{"compound": "SiMe3Cl adsorbed on chlorinated monoclinic HfO2(-111), with 2.3 terminal Cl and 6.9 bridging Cl per nm²", "system": "coverage 0.76 × 10¹⁴ cm⁻², molecular state", "method": "HSE06-D3//r2SCAN+rVV10", "remark": "not checked against measurements", "adsorption energy, negative when adsorption is favourable [eV]": -0.54}
{"compound": "InGaZnO4 quenched into the amorphous state at 3 K ps⁻¹", "system": "Zn atom (bonded to 4 O at 1.92 to 2.02 Å), pristine structure from quench run 3", "method": "LAK on r2SCAN geometries", "remark": "such values missed their lab check; a learned potential made the glass", "⁶⁷Zn quadrupolar coupling constant C_Q [MHz]": 26.1}
{"compound": "amorphous In-Ga-Zn oxide (In:Ga:Zn = 1:1:2)", "system": "O atom (bonded to 2 In and 2 Zn; 2.74 Å from the defect) at an O vacancy holding one H (charge -1; as H on metal; the missing O was bonded to 1 In, 1 Ga and 2 Zn; nearest metals In at 1.7 Å, In at 2.1 Å, Zn at 2.2 Å, Ga at 2.7 Å and Zn at 3.2 Å)", "method": "LAK on r2SCAN geometries", "remark": "such values missed their lab check; a learned potential made the glass; metals trap two of the electrons, and in HSE06 such forms are almost never as stable as charge +1; includes a lasting rearrangement of the glass", "¹⁷O QCC (C_Q) [MHz]": -2.66}
{"compound": "Ir", "space_group": "No. 225", "system": "vacancy-mediated migration of Ru, substitutional on the Ir site, paired with V_Ir", "method": "r2SCAN meta-GGA", "Bader charge on Ru in the most stable configuration [e]": 0.38, "μ(Ru) in the lowest-energy state [μ_B]": 0.0, "relaxation volume in the lowest-energy state [Å3]": -5.9, "shortest Ru–Ir interatomic distance in the most stable configuration [Å]": 2.70}
{"compound": "one Hf atom on defect-free freestanding single-layer GaS", "method": "r2SCAN+rVV10", "remark": "not checked against measurements; a trap on the path costs more to leave; the highest hop lies on one face, not in the crossing", "penetration barrier through the sheet from the landing site [eV]": 0.05}
{"compound": "pyridine adsorbed on bare β-Ga2O3(010)", "system": "coverage 0.73 × 10¹⁴ cm⁻², molecular state", "method": "r2SCAN+rVV10", "remark": "the surface is metastable, as it has a lower form", "deformation energy of the surface [eV]": 0.43, "E_def(adsorbate) [eV]": 0.04, "adsorbate-slab interaction energy, excluding deformation energies [eV]": -2.64, "E_c^nl contribution to E_ads [eV]": -0.37}
{"compound": "monoclinic Hf0.5Zr0.5O2, space group P21/c, doped with beryllium (3.12% of cation sites) and containing 1.56% compensating oxygen vacancies", "system": "-2% biaxial strain relative to the polar phase's (001) plane, lowest-energy orientation for this phase, one Zr16Hf15BeO63 SQS cell", "method": "r2SCAN+rVV10", "monoclinic cell angle [°]": 97.8, "volume per cation site [Å3]": 33.54, "half the trace of the in-plane stress tensor (tensile positive) [GPa]": -9.2}
{"compound": "O interstitial in amorphous Ga-Zn-O (Ga:Zn = 5:1)", "system": "site where the 0 charge state forms a peroxide anion, each O coordinated to two Ga, at 1.94 and 2.03 Å for one O and 1.91 and 2.08 Å for the other", "method": "HSE06 (relaxed in HSE06)", "remark": "a learned potential made the glass; not checked against measurements, and a related check on crystals missed; one site in one model; a lower form of another sort isn't counted", "transition level ε(−1/0) measured down from the CBM [eV]": 1.35, "transition level ε(−2/−1) measured down from the CBM [eV]": 2.30, "transition level ε(−1/0) measured from the VBM [eV]": 1.99, "transition level ε(−2/−1) measured from the VBM [eV]": 1.05}
{"compound": "the gas-phase reaction Ti(NiPr2)(OMe)3 → Ti(NHiPr)(OMe)3 + propene", "method": "PBE0-D3(BJ)", "remark": "not checked against measurements", "enthalpy change of the reaction at 298 K [kJ/mol]": 81.4, "ΔS(298 K, 1 bar) for the reaction [J/(mol K)]": 186}
{"compound": "WCl2", "space_group": "No. 64", "method": "RPBE//rev-vdW-DF2", "remark": "not checked against measurements", "formation enthalpy [eV atom⁻¹]": -0.7, "expt.": "formation enthalpy = -255 kJ/mol (298 K)"}
{"compound": "appearance of F⁺ from gaseous SiFI under electron impact (co-products: SiI + 2 e⁻)", "method": "PBE0-D3(BJ)//ωB97X-D3(BJ)", "remark": "not checked against measurements", "0 K thermochemical threshold energy [eV]": 23.36}
{"compound": "SiO2 over Si3N4", "system": "Si atom (bonded to 3 O at 1.61 to 1.63 Å and 1 Si at 2.63 Å; 1.5 Å from the defect's centre; 3.4 Å into the amorphous SiO2 from the interface) at an O vacancy (charge 0; 2.7 Å into the amorphous SiO2 from the interface) in a stack", "method": "HSE06 ΔSCF", "remark": "atoms' shifts narrowly missed their lab check; one small model of the interface; the frozen core made Si's shifts 12% too large in test molecules; includes this model's interface dipole", "Si 2p binding energy shift relative to the average inside the defect-free amorphous Si3N4 [eV]": 0.78}